First-principles data

formula; system; method; remark; result
gaseous ReI3; name: rhenium triiodide; PBE0-D3(BJ)//ωB97X-D3(BJ); "not checked against measurements; probably a little low, as the bonds to iodine come out too short"; "EA_vert 2.37 eV; anion vertical detachment energy 3.08 eV"
gaseous LuBr; name: lutetium monobromide; B2GP-PLYP-D3(BJ)//ωB97X-D3(BJ); "not checked against measurements; includes a large, rough spin-orbit shift"; EA_vert 0.24 eV